{"formula": "Nb2LiO5", "sg": "#63", "xc": "r2SCAN", "formation energy [eV per atom]": -2.75}
{"formula": "ordered Mn3Ge0.5Si0.5", "sg": "#123", "xc": "r2SCAN", "formation energy [eV per atom]": -0.22}